Simulation summary

PET-OMat-S (machine-learned potential) run on Au3Ge4PdSr2 in Ibam, Ibam ordering, 25% unlike pairs finished: energy relative to the ordered C222 structure = -5.630 meV/atom
revPBE run on GeHfO8Si2 in P2221 (remark: doubtful: it includes the strain energy of another functional's geometry) finished: energy relative to the ordered C222 structure = -33.87 meV/atom
LDA run on GaAl2P3 in I-4m2 (remark: doubtful: it includes the strain energy of another functional's geometry) finished: energy relative to the ordered C222 structure = -0.789 meV/atom